DFT results

Cu₈GaGeSi (space group Imm2) by DFT (LDA) (remark: doubtful: it includes the strain energy of another functional's geometry) => ΔEf 0.0 eV atom⁻¹
CrW₂ (space group I4/mmm) by DFT-HSE06 (remark: doubtful: it includes the strain energy of another functional's geometry) => ΔEf 0.4 eV atom⁻¹
As₂Cu₄Sr (space group P4₂/mnm), Ag_Cu defect, 1 in every 16 substituted by DFT-r2SCAN => density of states within about 0.4 eV of the Fermi energy 0.222 states/eV per atom
CeCuOTe(100) surface (space group P4/nmm), 12.1 Å thick layer by optPBE-vdW (remark: doubtful: it includes the strain energy of another functional's geometry) => E_surf 0.8 J/m2
BPd₂ (space group Pnnm), Mo_Pd defect, 1 in every 16 substituted by PET-MAD-S 1.6 (machine-learned potential) => energy of substitution 1.5 eV
Pd₂SbZr (space group P6₃/mmc), Vac_Zr× defect, calculated in a cell of 32 atoms by DFT-r2SCAN => average nearest-neighbor outward relaxation at the defect site 0.088 angstrom, greatest distance moved by any host atom 0.116 angstrom
Ag₂La₄O (space group I4/mmm) by WC => density of states within about 0.2 eV of the Fermi energy 0.855 states/eV per atom
Br₂LuS₂Sc (space group Pmm2) by r²SCAN+D3(BJ) (remark: doubtful) => harmonic mean of the directional hole effective masses 0.616 m_0
CuNiSiSr (space group P6̄m2), Oᵢ× defect, 32-atom cell, μi = μi(pure element) by DFT (LDA) (remark: doubtful: it includes the strain energy of another functional's geometry) => ΔEf -4.7 eV
MoN₃Y(100) surface (space group Ama2), 5.6 Å thick layer by PET-OMAD-S (machine-learned potential) => E_surf 1.4 J/m2
KMgSiTe₄Tl (space group I222), Ag_Mg defect, 1 in every 4 substituted by DFT (LDA) (remark: doubtful: it includes the strain energy of another functional's geometry) => energy of substitution 2.6 eV
Al₃BiO₆ (space group C2) by SevenNet-0 (machine-learned potential) => V/N 14 Å³/atom
Rh₃Sn₇ (space group Im3̄m), Vac_Sn× defect (4-fold site), rhodium-rich, 40 atoms/cell by DFT (LDA) (remark: doubtful: it includes the strain energy of another functional's geometry) => ΔEf 0.6 eV
dititanium carbide(101̄0) surface (space group P3̄m1), 10.5 Å thick layer by vdW-DF3-opt2 => density of states within about 0.2 eV of the Fermi energy 1.087 states/eV per atom
Ge₆PbSe₆SnTe₂ (space group Pm) by MACE-MPA-0 (machine-learned potential) (remark: doubtful: the reference from which the result counts may be unsound) => alloy formation enthalpy from the R3m parent compounds SnGe₃Se₃Te and PbGe₃Se₃Te 0.711 meV atom⁻¹
cesium magnesium triiodide(101̄0) surface (space group P6₃/mmc), 14.1 Å thick layer by DFT (LDA) (remark: doubtful: it includes the strain energy of another functional's geometry) => E_surf 0.1 J/m2